DFT results

Formula  Symmetry  Case  measured  Theory  Remark  Result
TiNiSi-type TiPtGe  -  (210)-oriented surface  -  r2SCAN  -  surface energy 1.50 J/m²
intermetallic BaPd3Sn2  P6mm  (11-21)-oriented surface  -  RPBE  -  energy of oxygen adsorption with the revised Perdew–Burke–Ernzerhof (RPBE) functional -0.13 eV; energy of carbon adsorption with the revised Perdew–Burke–Ernzerhof (RPBE) functional 3.43 eV; DFT-RPBE ΔΔE_ads(C − O) 3.553 eV
Fe2Co3Ge (iron cobalt germanide)  P-3m1  -  -  r2SCAN  -  atomic volume 11.6 A^3/atom
Ca48TiGe7O64  Fm-3m  -  -  r2SCAN  -  atomic volume 13.8 A^3/atom
Th2Fe3B6 (thorium iron boride)  Cmmm  -  -  r2SCAN  -  net magnetization 0.00 μB/atom
ZrTiZnN  Cmcm  -  -  r2SCAN  -  mass density 6.50 g/cm3; formation energy with respect to competing phases -18 meV per atom; atomization energy per atom 5.36 eV per atom; N(E_F) 0.51 per eV per atom
Y3ZnSi2  Pnma  -  -  r2SCAN  -  net magnetization 0.00 μB/atom
intermetallic YNiHg  Cmcm  -  -  r2SCAN  -  bulk modulus K 82 GPa
LiYF4 (yttrium lithium fluoride)  I41/a  ion: F, by: vacancy, directions: 3  -  a search for hops corrected in HSE06 (with a learned potential, which alone relaxed some or all structures)  -  F vacancy migration barrier for 3D diffusion (HSE06) 0.45 eV
Hg2In2S (mercury indium sulfide)  R-3m  (11-23)-oriented surface  -  r2SCAN+rVV10  -  surface energy 0.54 J/m²
intermetallic YNiAg  Cmcm  (130)-oriented surface  -  r2SCAN  -  hydrogen adsorption energy calculated with the r²SCAN functional -0.807 eV; CO adsorption energy (r2SCAN) -2.10 eV; difference in adsorption energy (H minus CO) at the r2SCAN level 1.29 eV
intermetallic Ti2WIn  Fm-3m  -  -  r2SCAN  -  atomic volume 17.1 A^3/atom
CdGaPS  R3m  -  -  r2SCAN  -  atomic volume 22.5 A^3/atom
BiAlO3 (bismuth aluminum oxide)  R3m  (0001)-oriented surface  -  r2SCAN  -  surface energy 1.14 J/m²
NbPd2Te3 (niobium palladium telluride)  P21/m  (10-1)-oriented surface  -  r2SCAN  -  oxygen adsorption energy calculated with the r²SCAN functional 1.35 eV; CO adsorption energy (r2SCAN) -0.03 eV; difference in adsorption energy (O minus CO) at the r2SCAN level 1.379 eV
UZrC2 (uranium zirconium carbide)  R-3m  -  -  r2SCAN  -  atomic volume 14.3 A^3/atom
Ag24NbSb7S32  Cm  (010)-oriented surface  -  r2SCAN  perhaps lowered by a distortion  surface energy 0.39 J/m²
TlBi3O4Cl2  Amm2  -  -  r2SCAN+rVV10  -  calculated band gap E_g 1.89 eV
ZnGaON  Pca21  -  -  r2SCAN  -  calculated band gap E_g 1.72 eV
D022 HfAl3  I4/mmm  -  -  r2SCAN+rVV10  -  mass density 6.36 g/cm3; formation energy with respect to competing phases 14 meV per atom; atomization energy per atom 4.90 eV per atom; N(E_F) 0.29 per eV per atom
β-arsenic tritelluride  -  -  As2Te3 (C2/m): band gap 1.0 eV (298 K)  HSE06  -  calculated band gap E_g 0.41 eV
SrPt3Zn2  P6/mmm  -  -  r2SCAN  -  E_f -0.83 eV per atom
intermetallic RbAg3Cd2  Cmcm  -  -  r2SCAN  -  calculated band gap E_g 0.00 eV
GaAlSb2  P-4m2  (112) surface  -  RPBE  on (112), C next to Ga, O to Al, at a higher saddle than the lowest, with the bond at 1.39 Å  E_TS for CO2 dissociation in RPBE 1.79 eV